DFT results

crystal, symmetry, system, method, remark, magnetic moment [μ_B/atom]
AlGaMn4(100), Cmmm, film thickness 5.8 Å, HSE06, -, 2.51
Al6FeY2, Fm-3m, -, WC, doubtful, 0.09
Al2Mn(010), Fddd, film thickness 7.9 Å, r2SCAN, -, 0.98
Al3Mn4Ta(110), P4/mmm, film thickness 8.5 Å, r2SCAN, -, 1.42